With r2SCAN meta-GGA, we obtain for Rb$_3$KCa$_2$Pb$_2$ (space group #6) a shortest distance from Rb to its first shell of neighbours of 3.937 Å and a longest distance from Rb to its first shell of neighbours of 4.783 Å.
With r2SCAN meta-GGA, we obtain for Sc$_5$RbTe$_4$Se$_4$ (space group #8) a shortest distance from Rb to its first shell of neighbours of 3.732 Å and a longest distance from Rb to its first shell of neighbours of 4.177 Å.